Computed values

## orthorhombic AlFeMnSi (Pmmm)
DFT-r2SCAN results
closest Fe–Al contact distance: 2.57 Å
closest Mn–Si contact distance: 2.57 Å

## orthorhombic Al2Ga9In3 (Immm)
DFT-r2SCAN results
Ga–Ga nearest-neighbor distance: 2.61 Å
closest Ga–Al contact distance: 2.74 Å
closest In–Ga contact distance: 3.06 Å

## tetragonal MnTbSi (P4/nmm)
DFT-r2SCAN results
closest Mn–Si contact distance: 2.56 Å
closest Tb–Si contact distance: 2.99 Å

## Hf3Co8Pd (R3m)
DFT-r2SCAN results
Co–Co nearest-neighbor distance: 2.38 Å
closest Hf–Co contact distance: 2.73 Å
closest Co–Pd contact distance: 2.77 Å

## tetragonal Ni14FeSi (P4/mmm)
DFT-r2SCAN results
Ni–Ni nearest-neighbor distance: 2.45 Å
closest Ni–Si contact distance: 2.45 Å
closest Fe–Ni contact distance: 2.47 Å

## monoclinic SnCa2Na4As4 (Cc)
r2SCAN+rVV10 results
closest Sn–As contact distance: 2.56 Å
closest Na–As contact distance: 2.84 Å
closest Ca–As contact distance: 2.95 Å

## monoclinic Cu3MnP4O16 (Pm)
r2SCAN+U results
closest P–O contact distance: 1.52 Å
closest Cu–O contact distance: 1.82 Å
closest Mn–O contact distance: 1.86 Å

## orthorhombic EuFrSiS4 (P2_12_12_1)
r2SCAN+rVV10 results
closest Si–S contact distance: 2.10 Å
closest Eu–S contact distance: 2.83 Å
closest Fr–S contact distance: 3.52 Å

## monoclinic PuAc2TlO8 (P2/m)
DFT-r2SCAN results
closest Pu–O contact distance: 1.95 Å
closest Tl–O contact distance: 1.97 Å
closest Ac–O contact distance: 2.51 Å

## orthorhombic Pd3Sr3Sb (Cmcm)
DFT-r2SCAN results
Pd–Pd nearest-neighbor distance: 2.74 Å
closest Pd–Sb contact distance: 2.76 Å
closest Sr–Pd contact distance: 3.16 Å

## tetragonal Co2ZrHf (P4/mmm)
DFT-r2SCAN results
closest Hf–Co contact distance: 2.76 Å
closest Zr–Co contact distance: 2.76 Å

## triclinic C12H12CoN10O10S2 (P-1)
r2SCAN+rVV10 results
closest C–H contact distance: 1.08 Å
closest O–N contact distance: 1.24 Å
closest C–N contact distance: 1.31 Å
closest O–S contact distance: 1.42 Å
closest Co–O contact distance: 2.10 Å

## monoclinic CeSrNa2Cl8 (P2/m)
r2SCAN+rVV10 results
closest Ce–Cl contact distance: 2.62 Å
closest Na–Cl contact distance: 2.68 Å
closest Sr–Cl contact distance: 2.76 Å

## PtPTe (Pbcn)
r2SCAN+rVV10 results
P–P nearest-neighbor distance: 2.21 Å
closest Pt–P contact distance: 2.31 Å
closest P–Te contact distance: 2.51 Å

## YNi2RuGa4 (R-3m)
DFT-r2SCAN results
closest Ni–Ga contact distance: 2.46 Å
closest Ru–Ga contact distance: 2.53 Å
closest Y–Ga contact distance: 2.97 Å

## orthorhombic LaGe3 (Cmcm)
DFT-r2SCAN results
Ge–Ge nearest-neighbor distance: 2.47 Å
closest La–Ge contact distance: 3.12 Å

## trigonal Ba2TeBr2 (P-3m1)
r2SCAN+rVV10 results
closest Ba–Br contact distance: 3.24 Å
closest Ba–Te contact distance: 3.57 Å

## tetragonal Al2Zn2Sm (I4/mmm)
DFT-r2SCAN results
Zn–Zn nearest-neighbor distance: 2.40 Å
closest Zn–Al contact distance: 2.56 Å
closest Sm–Zn contact distance: 3.16 Å

## trigonal Ag2CaBaSb2 (P-3m1)
r2SCAN+rVV10 results
closest Ag–Sb contact distance: 2.77 Å
closest Ca–Ag contact distance: 3.24 Å
closest Ba–Sb contact distance: 3.57 Å

## LaNiGaN (P4/nmm)
DFT-r2SCAN results
closest Ga–N contact distance: 1.98 Å
closest Ni–Ga contact distance: 2.36 Å
closest La–N contact distance: 2.43 Å

## Pt2CuZn (Cmmm)
DFT-r2SCAN results
closest Pt–Cu contact distance: 2.64 Å
closest Pt–Zn contact distance: 2.64 Å

## rhombohedral Y8Ge3AsTe4 (R-3m)
r2SCAN+rVV10 results
closest Y–Ge contact distance: 2.88 Å
closest Y–As contact distance: 2.90 Å
closest Y–Te contact distance: 3.12 Å

## monoclinic TbTl2LiCl6 (P2_1/c)
r2SCAN+rVV10 results
closest Li–Cl contact distance: 2.55 Å
closest Tb–Cl contact distance: 2.63 Å
closest Tl–Cl contact distance: 3.21 Å

## monoclinic SnSc2K2S6 (C2/m)
r2SCAN+rVV10 results
closest Sn–S contact distance: 2.56 Å
closest Sc–S contact distance: 2.59 Å
closest K–S contact distance: 3.15 Å